Simulation summary

Y2Ir3Si5 [C2/c], Al substituting for Si (site 1 of 3), 1 in 20 by PET-OMAD-S (machine-learned potential) => substitution energy 0.36 eV